HfMoSnS6 (Cm) / TM (remark: doubtful: it includes the strain energy of another functional's geometry) / formation enthalpy -0.89 eV per atom
Rh2O3(II)-type gallium oxide / PBE0@PBE / theoretical smallest direct gap 5.017 eV; vs experiment: Ga2O3 (β, C2/m): smallest direct gap = 4.9 eV (ARPES)